ZrTa2Si2C2 (R-3m); r2SCAN; E_form -0.5 eV/atom
NaAgNi2V2O8 (P2_1/m); r²SCAN+rVV10; shear elastic modulus 26 GPa; elastic modulus 71 GPa